DFT results

* BiGe2S5Sb (Cm): r2SCAN meta-GGA (remark: doubtful: the cell and its end members may not have kept one structure) E_mix (ref. Ge2Bi2S5 and Ge2Sb2S5, both Cm) -1.532 meV atom⁻¹